Calculated properties

Within r2SCAN+U, TlNpSn2Cl8 (P-1) is found to have an energy above the convex hull of 59 meV atom⁻¹ and a calculated density of 4.08 g/cm³.
Within r2SCAN+U, triclinic CaV4O4(PO4)4 (P-1) is found to have an energy above the convex hull of 81 meV atom⁻¹ and a calculated density of 3.38 g/cm³.